Task: estimate the PBEsol (partly with r²SCAN force constants) + T-matrix and Boltzmann transport result for As on Si's site in 3C-SiC [F-43m] (charge +1, no free-carrier scattering, 1e20 defects/cm³) (remark: the same calculation in r2SCAN missed its lab check on dopants that give free carriers; the defect's scattering is probably a little low; may not be converged in the phonon mesh).
Answer: reduction of the lattice thermal conductivity at 300 K 49 % and added thermal resistivity at 300 K 2.0 m K/kW

Task: estimate the PBEsol (partly with r²SCAN force constants) + T-matrix and Boltzmann transport result for F on Si's site in diamond cubic Si [Fd-3m] (charge +1, F relaxed off the site, no free-carrier scattering, 1e20 defects/cm³) (remark: the same calculation in r2SCAN missed its lab check on dopants that give free carriers; from a small supercell, whose images affect the defect strongly; rough, as an atom is too loosely held to be harmonic).
Answer: reduction of the lattice thermal conductivity at 300 K 72 % and added thermal resistivity at 300 K 20 m K/kW

Q: What does HSE06 (partly with r²SCAN force constants) + T-matrix and Boltzmann transport give for interstitial Fe in MgO [Fm-3m] (charge +1, 3 unpaired electrons, no free-carrier scattering, 1e20 defects/cm³) (remark: the same calculation in r2SCAN missed its lab check on dopants that give free carriers; the defect's scattering is probably a little low; leaves out scattering by the defect's spin or reorientation; rough, as an atom is too loosely held to be harmonic)?
A: The reduction of the lattice thermal conductivity at 300 K is 42 % and the added thermal resistivity at 300 K is 13 m K/kW.

Q: What does r²SCAN + T-matrix and Boltzmann transport give for a B_Al center in B3 aluminium arsenide (neutral defects at 1e20 cm⁻³) (remark: this method missed its lab check)?
A: The reduction of the lattice thermal conductivity at 300 K is 43 % and the added thermal resistivity at 300 K is 7.6 m K/kW.

Task: estimate the r²SCAN + T-matrix and Boltzmann transport result for an In_C center in cubic diamond (carbon) (q = +1, S = 2/2, without phonon–carrier scattering, n_def = 1×10²⁰ cm⁻³) (remark: this method missed its lab check on dopants that give free carriers; leaves out scattering by the defect's spin or reorientation; rough, as its spin state depends on the k-points).
Answer: reduction of the lattice thermal conductivity at 300 K 85 % and added thermal resistivity at 300 K 2.4 m K/kW

Q: What does r²SCAN + T-matrix and Boltzmann transport give for a C_Al center in w-aluminium nitride (neutral, off-center C, 1 unpaired electron, defect concentration 1×10²⁰ cm⁻³, directionally averaged) (remark: this method missed its lab check; leaves out scattering by the defect's spin or reorientation)?
A: The reduction of the lattice thermal conductivity at 300 K is 43 % and the added thermal resistivity at 300 K is 2.2 m K/kW.

Q: What does r²SCAN + T-matrix and Boltzmann transport give for a N_i center in zinc-blende GeSi (ordered approximant, net defect charge -1 e, 1×10²⁶ defects/m³, e-ph scattering omitted) (remark: this method missed its lab check on dopants that give free carriers; the real, disordered material conducts heat much less well)?
A: The reduction of the lattice thermal conductivity at 300 K is 60 % and the added thermal resistivity at 300 K is 12 m K/kW.

Q: What does r²SCAN + T-matrix and Boltzmann transport give for Se on O's site in bixbyite In2O3 [Ia-3] (neutral, 1e20 defects/cm³) (remark: this method missed its lab check)?
A: The reduction of the lattice thermal conductivity at 300 K is 21 % and the added thermal resistivity at 300 K is 19 m K/kW.

Task: estimate the HSE06 (partly with r²SCAN force constants) + T-matrix and Boltzmann transport result for a Si_N center in hexagonal gallium(III) nitride (direction-averaged, q = -1, n_def = 1e20 cm⁻³, carrier-phonon scattering not included) (remark: the same calculation in r2SCAN missed its lab check on dopants that give free carriers; the defect's scattering is probably a little low; the change in the bonds probably reaches beyond the atoms calculated).
Answer: reduction of the lattice thermal conductivity at 300 K 46 % and added thermal resistivity at 300 K 3.5 m K/kW

Task: estimate the HSE06 (partly with r²SCAN force constants) + T-matrix and Boltzmann transport result for an In_Zn center in wurtzite zinc(II) oxide (direction-averaged, q = +1, n_def = 1e20 cm⁻³, carrier-phonon scattering not included) (remark: the same calculation in r2SCAN missed its lab check on dopants that give free carriers; the defect's scattering is probably a little low).
Answer: reduction of the lattice thermal conductivity at 300 K 22 % and added thermal resistivity at 300 K 5.3 m K/kW

Q: What does PBEsol (partly with r²SCAN force constants) + T-matrix and Boltzmann transport give for an As_Ga center in β-gallia [#12] (octahedral Ga site, +2 charge state, free-carrier scattering neglected, defect concentration 1×10²⁰ cm⁻³, directionally averaged) (remark: the same calculation in r2SCAN missed its lab check on dopants that give free carriers; the defect's scattering is probably a little low; probably a little high, from the phonon mesh)?
A: The reduction of the lattice thermal conductivity at 300 K is 7.4 % and the added thermal resistivity at 300 K is 4.7 m K/kW.

Q: What does r²SCAN + T-matrix and Boltzmann transport give for a Si_N center in cubic boron nitride (q = +2, S = 3/2, without phonon–carrier scattering, n_def = 1×10²⁰ cm⁻³) (remark: this method missed its lab check on dopants that give free carriers; the defect's scattering is probably a little low; leaves out scattering by the defect's spin or reorientation)?
A: The reduction of the lattice thermal conductivity at 300 K is 50 % and the added thermal resistivity at 300 K is 1.2 m K/kW.

Task: estimate the r²SCAN + T-matrix and Boltzmann transport result for a N_As center in cubic boron monoarsenide [#216] (charge state -1, 1 unpaired electron, off-center N, free-carrier scattering neglected, defect concentration 1×10²⁰ cm⁻³) (remark: this method missed its lab check on dopants that give free carriers; leaves out scattering by the defect's spin or reorientation).
Answer: reduction of the lattice thermal conductivity at 300 K 90 % and added thermal resistivity at 300 K 6.3 m K/kW

Q: What does r²SCAN + T-matrix and Boltzmann transport give for Sb on Ga's site in zinc-blende GaP [F-43m] (neutral, 1e20 defects/cm³) (remark: this method missed its lab check; its structure depends on the supercell's size)?
A: The reduction of the lattice thermal conductivity at 300 K is 78 % and the added thermal resistivity at 300 K is 33 m K/kW.

Q: What does PBEsol (partly with r²SCAN force constants) + T-matrix and Boltzmann transport give for Zr on In's site in ZnInGaO4 [R3m] (ordered model, charge +1, no free-carrier scattering, 1e20 defects/cm³, averaged over directions) (remark: the same calculation in r2SCAN missed its lab check on dopants that give free carriers; the defect's scattering is probably a little low; the change in the bonds probably reaches beyond the atoms calculated; the real, disordered material conducts heat much less well; probably a little high, from the phonon mesh)?
A: The reduction of the lattice thermal conductivity at 300 K is 4.7 % and the added thermal resistivity at 300 K is 2.1 m K/kW.

Task: estimate the r²SCAN + T-matrix and Boltzmann transport result for aluminum vacancies in cubic aluminium antimonide (q = -3, defect density 1×10²⁰ cm⁻³, without phonon-carrier scattering) (remark: this method missed its lab check on dopants that give free carriers; the defect's scattering is probably a little low; the change in the bonds probably reaches beyond the atoms calculated; a lower structure may have been missed; this charge state may not be the stable one).
Answer: reduction of the lattice thermal conductivity at 300 K 71 % and added thermal resistivity at 300 K 38 m K/kW